First-principles data

| formula | space group | system | method | total magnetic moment per cell [Bohr magnetons] |
|---|---|---|---|---|
| TaPO5 | P4/nmm | neutral vacancy on the P sublattice (VP), supercell of 28 atoms | r²SCAN-L | 5 |